Simulation summary

Calculations on a (100) film of Na3H2I (about 9 Å thick (on the ordered crystal's own axes), with K for the outermost Na) with GGA-PBEsol yield an electron affinity (EA) of 0.8 eV.
With HISS, we obtain for a tetragonal LiYF₄(001) slab (thickness t = 13.3 Å) an electron affinity (EA) of 1.2 eV.
Calculations on a HgZn₂S₃(100) slab (Imm2, #44) (thickness t = 7.8 Å) with HSE yield an electron affinity (EA) of 3.9 eV.
With r2SCAN+rVV10, we obtain for a 2D slab of Pb₂CdO₂I₂ (C2/m, #12) (1-layer) an electron affinity (EA) of 2.9 eV.
With HSE, we obtain for an Y₂SnTe₄(001) slab (C2/m, #12) (thickness t = 20.3 Å) an electron affinity (EA) of 4.4 eV.
With HSE06+D3, we obtain for a 2D slab of Mo₄Se₇S (R3m, #160) (1-layer) (remark: doubtful) an electron affinity (EA) of 3.7 eV.
Calculations on a 2D slab of WSTe (R3m, #160) (4 layers thick) with r2SCAN+rVV10+SOC (remark: doubtful) yield an electron affinity (EA) of 3.2 eV.
With rVV10, we obtain for a 2D slab of CaMgP₂Se₆ (R3, #146) (4 layers thick) (remark: doubtful) an electron affinity (EA) of 4.4 eV.